Computed values

When AgInGeSe2S2 (space group C2) is calculated with DFT (r2SCAN), the E_form is -0.47 eV atom⁻¹.

When Hf(CN2)2 (space group P4_2/mnm) is calculated with DFT (r2SCAN), the E_form is -0.59 eV atom⁻¹.

When Ta4V2Re4O29 (space group C2) is calculated with r2SCAN+rVV10, the E_form is -2.30 eV atom⁻¹.

We ran r2SCAN+rVV10 on Ag (space group Pmmm) and found that its E_form is 0.05 eV atom⁻¹.